DFT results

Compound	Symmetry	Method	Volume [Å³/atom]
Ni$_2$Fe$_6$N	#139	DFT (PBE)	10.9
ZnFeKP$_2$	#66	DFT (r2SCAN)	20.7
Lu3GaO6	R-3	hybrid DFT (HSE06)	12.8
BiCsF$_4$	#164	hybrid DFT (HSE06)	20.1
Nb$_4$O$_5$Cl$_8$	#3	r²SCAN+rVV10	22.2
RhCd2	P4/mmm	DFT (r2SCAN)	20.7
TiPoI$_8$	#5	r²SCAN+rVV10	40.1
AuAg$_2$I$_3$	#36	r²SCAN+rVV10	32.3